Relaxed structures from a DFT study of a vacancy of O next to interstitial H in GeO2 (P3121)

They can include metastable forms, forms that only their symmetry keeps from distorting, and reference structures, such as a clean host or a free molecule. Many lattices were held, and may come from another functional. Learned potentials proposed many of the starting structures, and made any amorphous part.

A supercell with the defect (24 Ge, 1 H and 47 O atoms, charge -1), relaxed in r2SCAN:
72
Lattice="0 -8.6383 -5.6746 0 8.6383 -5.6746 9.9746 0 5.6746" pbc="T T T"
Ge 2.173 0.036 -9.53
O 1.223 -1.339 -8.992
O 3.193 0.428 -8.161
O 0.785 -3.933 -8.052
Ge 1.377 -2.363 -7.574
Ge 3.856 1.95 -7.608
O 5.501 1.674 -7.084
O 3.023 -2.609 -7.049
O 0.528 1.544 -6.939
O 0.53 7.045 -6.352
O 2.992 2.655 -6.278
O 0.507 -1.677 -6.211
O 5.513 -1.729 -6.165
Ge 1.015 -6.308 -5.835
Ge 3.84 -1.907 -5.657
Ge 6.377 2.326 -5.709
Ge 1.509 2.041 -5.521
O 3.207 -0.357 -5.243
O 5.721 3.873 -5.186
O 0.78 -4.71 -5.093
O 8.324 -0.446 -5.101
O 0.824 3.598 -5.015
O 1.063 -7.378 -4.393
O 3.73 -2.983 -4.276
O 6.202 1.256 -4.319
O 3.729 5.648 -4.304
Ge 2.082 0.203 -3.917
Ge 4.758 -4.294 -3.781
Ge 7.26 -0.018 -3.777
Ge 4.738 4.307 -3.808
O 1.346 -1.408 -3.497
O 3.751 -5.639 -3.334
O 6.251 -1.36 -3.294
O 3.667 3.036 -3.286
O 8.741 2.984 -3.176
H 0.018 0.047 -2.848
O 0.502 0.886 -2.843
O 3.243 0.407 -2.582
O 5.744 -3.92 -2.377
O 5.74 4.709 -2.423
O 0.744 -3.892 -2.349
O 8.178 0.39 -2.341
Ge 1.438 -2.328 -2.012
Ge 6.364 -2.369 -1.87
Ge 3.754 1.929 -1.919
Ge 6.344 6.256 -1.88
Ge 8.892 1.899 -1.807
O 3.052 -2.6 -1.409
O 8.002 6.015 -1.38
O 8.005 -2.568 -1.321
O 5.391 1.727 -1.336
O 2.716 2.509 -0.652
O 5.517 -1.671 -0.505
O 7.979 2.564 -0.463
O 8.04 -6.067 -0.436
Ge 3.859 -1.925 -0.011
Ge 6.314 2.357 0.01
Ge 8.916 6.667 -0.036
Ge 8.863 -1.934 0.071
O 3.199 -0.382 0.451
O 5.752 3.934 0.507
O 8.344 -0.375 0.697
O 8.836 5.541 1.299
O 8.691 -3.026 1.429
O 6.173 1.286 1.387
Ge 9.742 -4.336 1.94
Ge 9.779 4.211 1.923
Ge 7.236 0.051 2.013
O 6.207 -1.306 2.418
O 8.696 3.026 2.588
O 8.076 0.458 3.492
Ge 9.1 1.902 3.911

A supercell with the defect (24 Ge, 1 H and 47 O atoms, charge -1), relaxed in HSE06:
72
Lattice="0 -8.6383 -5.6746 0 8.6383 -5.6746 9.9746 0 5.6746" pbc="T T T"
Ge 2.174 0.029 -9.531
O 1.233 -1.325 -8.966
O 3.191 0.452 -8.184
O 0.788 -3.914 -8.067
Ge 1.369 -2.359 -7.569
Ge 3.852 1.953 -7.61
O 5.481 1.682 -7.071
O 3 -2.599 -7.035
O 0.499 1.541 -6.912
O 0.509 7.023 -6.369
O 2.972 2.628 -6.289
O 0.482 -1.701 -6.218
O 5.49 -1.746 -6.18
Ge 1.002 -6.328 -5.837
Ge 3.833 -1.914 -5.658
Ge 6.374 2.315 -5.711
Ge 1.505 2.023 -5.522
O 3.2 -0.38 -5.232
O 5.72 3.842 -5.167
O 0.768 -4.747 -5.085
O 8.32 -0.483 -5.09
O 0.834 3.561 -4.987
O 1.069 -7.407 -4.419
O 3.744 -2.999 -4.295
O 6.224 1.236 -4.339
O 3.745 5.627 -4.327
Ge 2.088 0.202 -3.918
Ge 4.763 -4.294 -3.781
Ge 7.269 -0.026 -3.782
Ge 4.744 4.302 -3.807
O 1.349 -1.389 -3.479
O 3.765 -5.625 -3.314
O 6.264 -1.349 -3.278
O 3.684 3.047 -3.265
O 8.76 2.989 -3.158
H 0.029 0.072 -2.858
O 0.513 0.906 -2.849
O 3.249 0.425 -2.603
O 0.748 -3.877 -2.378
O 5.738 -3.896 -2.391
O 8.185 0.403 -2.366
O 5.739 4.728 -2.439
Ge 1.428 -2.326 -2.018
Ge 6.354 -2.362 -1.87
Ge 3.742 1.932 -1.919
Ge 6.339 6.257 -1.877
Ge 8.884 1.897 -1.807
O 3.026 -2.592 -1.399
O 7.98 6.016 -1.365
O 7.977 -2.559 -1.303
O 5.358 1.733 -1.308
O 2.682 2.488 -0.676
O 8.022 -6.086 -0.454
O 5.489 -1.681 -0.523
O 7.95 2.545 -0.486
Ge 3.849 -1.938 -0.015
Ge 6.304 2.345 0.014
Ge 8.913 6.649 -0.039
Ge 8.853 -1.948 0.072
O 3.191 -0.413 0.468
O 5.756 3.908 0.529
O 8.335 -0.408 0.71
O 8.865 5.516 1.274
O 8.704 -3.049 1.41
O 6.195 1.269 1.377
Ge 9.745 -4.345 1.936
Ge 9.796 4.204 1.925
Ge 7.243 0.043 2.015
O 6.222 -1.299 2.438
O 8.715 3.04 2.604
O 8.093 0.468 3.469
Ge 9.097 1.905 3.908

A supercell with the defect (24 Ge, 1 H and 47 O atoms, charge -1), relaxed in PBEsol:
72
Lattice="0 -8.6383 -5.6746 0 8.6383 -5.6746 9.9746 0 5.6746" pbc="T T T"
Ge 2.176 0.038 -9.529
O 1.216 -1.342 -9.001
O 3.195 0.423 -8.15
O 0.783 -3.94 -8.038
Ge 1.375 -2.36 -7.573
Ge 3.861 1.955 -7.61
O 3.029 -2.615 -7.058
O 5.513 1.669 -7.093
O 0.539 1.542 -6.945
O 3.004 2.676 -6.277
O 0.538 7.054 -6.334
O 0.514 -1.668 -6.201
O 5.518 -1.721 -6.154
Ge 1.021 -6.303 -5.834
Ge 3.837 -1.905 -5.658
Ge 6.379 2.327 -5.708
Ge 1.518 2.05 -5.52
O 3.197 -0.347 -5.255
O 5.727 3.885 -5.192
O 0.793 -4.696 -5.094
O 8.324 -0.431 -5.11
O 0.833 3.619 -5.025
O 1.056 -7.375 -4.386
O 3.719 -2.978 -4.266
O 6.192 1.262 -4.308
O 3.72 5.651 -4.294
Ge 2.088 0.204 -3.907
Ge 4.761 -4.291 -3.785
Ge 7.262 -0.013 -3.774
Ge 4.74 4.308 -3.807
O 1.332 -1.408 -3.498
O 3.749 -5.645 -3.35
O 6.241 -1.359 -3.302
O 3.66 3.031 -3.297
O 8.732 2.981 -3.186
H 0.012 0.044 -2.854
O 0.507 0.893 -2.845
O 3.256 0.395 -2.571
O 5.743 -3.926 -2.369
O 5.74 4.701 -2.411
O 0.737 -3.896 -2.336
O 8.18 0.384 -2.328
Ge 1.432 -2.326 -2.005
Ge 6.362 -2.365 -1.87
Ge 3.759 1.931 -1.916
Ge 6.343 6.259 -1.877
Ge 8.897 1.904 -1.805
O 3.058 -2.603 -1.417
O 8.009 6.011 -1.387
O 8.013 -2.573 -1.334
O 5.407 1.723 -1.347
O 2.73 2.521 -0.639
O 5.524 -1.664 -0.494
O 7.991 2.576 -0.452
O 8.053 -6.069 -0.424
Ge 3.859 -1.925 -0.01
Ge 6.319 2.359 0.01
Ge 8.914 6.67 -0.031
Ge 8.861 -1.933 0.067
O 3.204 -0.37 0.445
O 5.758 3.947 0.496
O 8.345 -0.365 0.683
O 8.823 5.55 1.314
O 8.678 -3.023 1.434
O 6.165 1.29 1.395
Ge 9.742 -4.333 1.939
Ge 9.782 4.215 1.922
Ge 7.237 0.049 2.01
O 6.198 -1.309 2.41
O 8.684 3.03 2.577
O 8.085 0.445 3.494
Ge 9.1 1.907 3.904

A supercell with the defect (24 Ge, 1 H and 47 O atoms, charge -1), relaxed in RPBE:
72
Lattice="0 -8.6383 -5.6746 0 8.6383 -5.6746 9.9746 0 5.6746" pbc="T T T"
Ge 2.168 0.042 -9.534
O 1.196 -1.353 -9.021
O 3.204 0.394 -8.139
O 0.785 -3.968 -8.027
Ge 1.385 -2.37 -7.579
Ge 3.86 1.95 -7.614
O 3.054 -2.635 -7.072
O 5.525 1.658 -7.101
O 0.566 1.532 -6.961
O 3.024 2.716 -6.276
O 0.566 7.07 -6.312
O 0.535 -1.643 -6.201
O 5.551 -1.7 -6.145
Ge 1.037 -6.274 -5.836
Ge 3.855 -1.897 -5.665
Ge 6.37 2.351 -5.702
Ge 1.528 2.076 -5.515
O 3.231 -0.318 -5.271
O 5.719 3.929 -5.205
O 0.815 -4.652 -5.09
O 8.328 -0.394 -5.11
O 0.827 3.665 -5.049
O 1.035 -7.359 -4.375
O 8.779 -3.067 -4.335
O 3.698 -2.968 -4.26
O 6.159 1.282 -4.291
O 3.691 5.675 -4.27
Ge 2.104 0.203 -3.909
Ge 4.746 -4.295 -3.792
Ge 7.243 -0.004 -3.766
Ge 4.721 4.317 -3.801
O 1.33 -1.422 -3.507
O 3.714 -5.656 -3.375
O 6.209 -1.362 -3.31
O 3.633 3.023 -3.308
O 8.702 2.979 -3.197
H 0.029 0.061 -2.839
O 0.519 0.903 -2.834
O 3.279 0.365 -2.553
O 5.753 -3.959 -2.367
O 5.751 4.673 -2.399
O 0.738 -3.923 -2.309
O 8.176 0.366 -2.306
Ge 1.446 -2.339 -1.998
Ge 6.37 -2.381 -1.874
Ge 3.778 1.922 -1.912
Ge 6.36 6.249 -1.88
Ge 9.09 -6.714 -1.758
Ge 8.908 1.902 -1.803
O 3.086 -2.628 -1.417
O 8.04 -2.595 -1.355
O 5.448 1.709 -1.37
O 8.041 5.999 -1.398
O 2.769 2.546 -0.618
O 5.555 -1.651 -0.48
O 8.054 -6.019 -0.404
O 8.026 2.604 -0.43
Ge 3.872 -1.909 -0.005
Ge 6.335 2.375 0.007
Ge 8.92 6.688 -0.022
Ge 8.868 -1.921 0.062
O 3.219 -0.334 0.428
O 5.759 3.976 0.476
O 8.354 -0.333 0.672
O 8.651 -3.012 1.44
O 6.139 1.304 1.402
Ge 9.732 -4.326 1.945
Ge 9.759 4.224 1.919
Ge 7.228 0.057 2.013
O 6.179 -1.315 2.397
O 8.647 3.026 2.561
O 8.077 0.436 3.518
